Simulation summary

1. Ca$_{2}$Pd$_{5}$Zn$_{4}$ (Fmmm): DFT (r2SCAN) states at the Fermi level 0.36 per eV per atom
2. TaO (Pm-3m): DFT (r2SCAN) states at the Fermi level 0.27 per eV per atom
3. Sc2AsP (P63/mmc): DFT (r2SCAN) states at the Fermi level 0.12 per eV per atom
4. AgTe (C2/m): r2SCAN+rVV10 states at the Fermi level 0.41 per eV per atom